When a Zn atom (bonded to 5 O at 1.90 to 2.48 Å) in a-InGaZnO4 at a low density of 5.53 g/cm³ (melt-quench model no. 2, without defects) is calculated with HSE06 on r2SCAN geometries (remark: such values missed their lab check; a learned potential made the glass), the ⁶⁷Zn quadrupole coupling constant (C_Q) is 34.1 MHz.